| Compound | System | Method | Remark | Estimated kinetic energy of outward center-of-mass motion of escaped H₂O for a recoil of 0.4026 eV [eV] | Estimated kinetic energy of outward center-of-mass motion of escaped H₂O for a recoil of 0.671 eV [eV] |
|---|---|---|---|---|---|
| α-cristobalite SiO₂(101) bearing 4.9 F per nm², subsequently dosed with 1.2 HF per nm² | recoil ejection of H2O from the surface, non-covalently held H₂O, kicked as one body along the outward surface normal, O depth 0.46 Å from the topmost atom, 1.63 nm² cell, 0 K | r2SCAN molecular dynamics | not checked against measurements | 0.15 | 0.40 |